Simulation summary

When NaGeB6 in Imma is calculated with r²SCAN, the calculated band gap is 2.2 eV. When LaThBiTe in P4/nmm is calculated with HSE, the calculated band gap is 0.0 eV. We ran r²SCAN+D4 on brannerite-type CdV₂O₆ in No. 12 and found that its calculated band gap is 2.5 eV. We ran HSE on monoclinic Li₃LuAt₆ in No. 5 and found that its calculated band gap is 3.5 eV.